Calculated properties

1. tetragonal (P42/nmc) ZrO2 with La on 12.5% of the cation sites and compensating vacancies on 3.12% of the O sites, with the dopants filling adjacent cation planes in turn, normal to the polar phase's c axis, stress-free, Zr28La4O62 cell: r2SCAN meta-GGA (remark: the same calculation in r2SCAN+rVV10 missed its lab check; the tetragonal cell is distorted, and is tetragonal only on average) ΔE relative to the monoclinic phase -33.3 meV per formula unit
2. antipolar Pbca-HfO₂ with 18.8% of the host cations replaced by silicon, stress-free, Hf₂₆Si₆O₆₄ SQS supercell, one configuration: DFT (PBEsol) (remark: not checked against measurements; the monoclinic phase is strongly distorted) ΔE relative to the monoclinic phase 103.9 meV per formula unit
3. Sn-doped Pbcn Hf₀.₅Zr₀.₅O₂ (37.5 cat.% Sn), stress-free, Sn₁₂Hf₁₀Zr₁₀O₆₄ SQS supercell, one configuration: DFT-LDA (remark: not checked against measurements; the monoclinic phase is strongly distorted) ΔE relative to the monoclinic phase 31.8 meV per formula unit